DFT results

HSE06 gives RbCaSbI6 (P312, No. 149) ((0001) plane strained biaxially by -0.75%) a strain normal to the (0001) plane of 1.270 %.
r²SCAN gives SiGe (P4_322, No. 95) (ε_[001] = -1.2%, uniaxial) an energy relative to the unstrained cell of 1.206 meV/atom and a uniaxial stress, positive in tension of -1.429 GPa.